PET-OMat-S (machine-learned potential) gives Al2STe2 [Imm2] a lowest zone-center optical phonon frequency (negative if imaginary) of 72.59 1/cm.

r²SCAN+rVV10 gives Hf6Co4Cu5Au [Amm2] an electronic density of states near the Fermi level (within about 0.4 eV) of 0.677 states/eV per atom.

PBEsol+SOC predicts that CdMnSi [P4/nmm] (remark: not the ground state) has an electronic density of states near the Fermi level (within about 0.2 eV) of 0.755 states/eV per atom, a maximum site-projected spin moment of 2.232 μ_B and a max. abs. orbital moment on a single atom of 0.017 μ_B.

DFT (PBEsol) gives Rh3Co [Pm-3m] (+1.5% uniaxial strain along [110], other dimensions held) a net magnetization of 0.71 Bohr magnetons per atom.